Computed values

DFT (PBEsol) gives Mg2BeB2O6 [Pnn2] (remark: doubtful: the cell and its end members may not have kept one structure) a mixing enthalpy with respect to Pnnm Mg3B2O6 and Pnnm Be3B2O6 of 70.66 meV atom⁻¹. DFT (PBE) gives a Ge_Si center (site 2 of 2) in Mg4SnSi3N8 [C2] (site fraction 1/6) a cell parameter a of 6.652 Å, a unit-cell parameter b of 8.507 Å, a c lattice constant of 6.658 Å, a mean dopant–neighbour distance over the 4 closest atoms of 1.903 Å and an atomic volume change ΔΩ/Ω0 of 1.380 %. PBE+D3(BJ) predicts that S substituting for Se (site 1 of 3) in In2Ga2Se3Te [P3m1] (1 in 12) has a substitutional energy of -0.26 eV. revPBE predicts that the (10-10) facet of NbMn [R-3m] (slab thickness = 6.0 Å) (remark: doubtful) has a calculated band gap of 0.00 eV. MACE-MPA-0 (machine-learned potential) predicts that a neutral V_Ge center (next to 2 Ge, 2 Mo, 3 Si and 3 W) in WMoGe2Si2 [Amm2] (36-atom cell, chemical potentials of the pure elements) has a ΔEf of 0.99 eV. DFT (PBE) gives the (001) facet of CoAl5 [P2/m] (slab thickness = 19.4 Å) a workfunction of 4.08 eV. DFT-LDA gives a two-dimensional crystal of 1T-TiSe2 (3-layer stack) a workfunction of 5.63 eV. DFT (PBE) predicts that As substituting for Si (next to 3 Si and 1 Sn) in SnSi3 [R3m] (under +3% of biaxial strain in the (0001) plane ({111} on the underlying cubic axes), 1 in 21) (remark: doubtful: it includes the strain energy of another functional's geometry) has a substitutional energy of 0.18 eV. HSE06@PBE predicts that CdHgTe2 [P1] has a calculated largest Eg near the Fermi energy of 0.773 eV and a calculated HOMO-LUMO gap of 0.773 eV. DFT (PBE) predicts that Na2ZnGeO4 [C2/m] has a bulk elastic modulus of 110 GPa. DFT (PBEsol) gives HgGaAlTe4 [C2] a hole conductivity effective mass (directional harmonic mean) of 0.209 m0. rVV10 predicts that Ga4Te2SeS [Cm] has a bulk elastic modulus of 29 GPa. PET-OMat-S (machine-learned potential) gives YPtCd [I4mm] a cell volume per atom of 21.5 Å³ per atom. r2SCAN meta-GGA predicts that ScRu2 [P63/mmc] has a density of states N(E) averaged over approximately EF ± 0.4 eV of 0.988 states/eV per atom. DFT (PBEsol) gives In4B2As3P3 [P1] a mixing enthalpy with respect to Imm2 In2BAs3 and Imm2 In2BP3 of -18.51 meV atom⁻¹. MACE-MPA-0+D3(BJ) (machine-learned potential) gives the (010) facet of GaAl5P2As4 [Cm] (slab thickness = 6.0 Å) a specific surface energy of 0.99 J m-2. PBE0@PBE gives Ba2LaTaO6 [R-3] a calculated largest Eg near the Fermi energy of 6.080 eV and a calculated HOMO-LUMO gap of 6.080 eV. rev-vdW-DF2 predicts that Pb4TeS3 [Pm-3m] has a Hill-averaged shear modulus GH of 27.34 GPa, a Young's modulus (Voigt–Reuss–Hill average) of 68.86 GPa, a Hill-averaged Poisson ratio of 0.259, a longitudinal sound velocity vl (polycrystalline) of 3.403 km s⁻¹, an aggregate shear-wave velocity VS of 1.940 km s⁻¹ and a Debye characteristic temperature from elastic data of 206.4 K. r2SCAN meta-GGA gives a neutral V_Sb center in CuPt-type Ga2AsSb (28-atom cell, chemical potentials of the pure elements) a ΔEf of 2.75 eV. DFT (PBEsol) predicts that a neutral Zn-on-Cu antisite in CuZnS2 [P-4m2] (32-atom cell, from the pure elements) has a ΔEf of -1.18 eV. vdW-DF-C09 gives the (010) facet of In2GaAs3 [Cc] (slab thickness = 12.6 Å) an ionization potential of 4.91 eV. PET-OMAD-S+D3(BJ) (machine-learned potential) gives the (10-10) facet of 2H-GaAs (slab thickness = 10.4 Å) a specific surface energy of 0.85 J m-2. As measured, GaAs (F-43m) has a surface energy of 0.76 J/m² (single crystal, (110) face, double cantilever beam). MACE-MPA-0 (machine-learned potential) gives a neutral Ir vacancy (site 1 of 2) in RhIr3O8 [P2/m] (24-atom cell, from the pure elements) a ΔEf of 3.34 eV. PBE0@PBE gives LiCaSb [P4/nmm] (with +1% equibiaxial strain parallel to (001) in the ordered crystal's frame) a calculated largest Eg near the Fermi energy of 2.143 eV and a calculated HOMO-LUMO gap of 2.143 eV.